a free-standing (001) film of 6 cation layers cut from tetragonal (P42/nmc) Hf0.5Zr0.5O2, indexed on a 3.6 × 3.6 × 5.2 Å cell, Hf and Zr in alternate planes, bare
functional: r2SCAN+rVV10
remark: not checked against measurements
mean bond length of surface oxygen with 2 cation neighbours: 2.02 Å
avg. Bader charge of surface O (CN = 2): -1.27 e
mean bond length of surface oxygen with 4 cation neighbours: 2.25 Å
avg. Bader charge of surface O (CN = 4): -1.33 e